Simulation summary

| Crystal | Symmetry | Case | Theory | Remark | Result | experimental value |
|---|---|---|---|---|---|---|
| Ga₃NAs₂ | No. 156 | - | PET-MAD-S 1.6 (machine-learned potential) | without LO-TO splitting | highest phonon wavenumber at q = 0 (without LO–TO splitting) 579 cm-1 | - |
| Ba₂MnCrO₆ | No. 123 | - | DFT (PBE) | - | N(E) within ~0.2 eV of EF 0.457 states/eV per atom; near-EF spin polarization 99.74 %; max. atomic spin moment ms 2.729 Bohr magnetons | - |
| anatase TiO2 | I41/amd | -3% biaxial strain in the (001) plane | GW (G₀W₀@PBEsol) | - | calculated min. direct gap 4.351 eV | unstrained TiO2 (anatase, I41/amd): smallest direct gap 3.5 eV |
| ordered Zr₁.₅Ti₀.₅O₃Te | No. 6 | under biaxial strain of -0.8% in the (010) plane | DFT (PBE) | - | E_strain 0.874 meV per atom; average in-plane normal stress (+ tensile, − compressive) -0.727 GPa | - |
| pyrite-type PtSb₂ | - | - | LDA (VWN) | - | N(E) within ~0.4 eV of EF 0.182 states/eV per atom | - |
| ordered Sn₀.₅Si₀.₅O₂ | No. 109 | - | DFT (PBEsol) | - | E_form -2.13 eV/atom | - |
| GaTe | - | sheet | DFT (PBE) | - | E_vac − E_VBM 5.31 eV | - |
| SnP₃ | No. 166 | uniaxially strained by +4.5% along [0001], zero transverse strain | DFT (PBE) | without LO-TO splitting | highest phonon wavenumber at q = 0 (without LO–TO splitting) 397 cm-1 | - |